DD-r2SCAN gives a substitutional bismuth dopant neighboring a monovacancy (BiSi–VSi) in diamond cubic silicon (space group Fd-3m, No. 227) (net spin 2 μB at charge +1 and 1 μB at charge 0) (remark: the spin is unsure; may be a broken-symmetry spin state) a mass-weighted displacement ΔQ between the charge states (+1/0) of 1.56 amu^½ Å and a largest displacement of an atom between the charge states (+1/0) of 0.13 Å.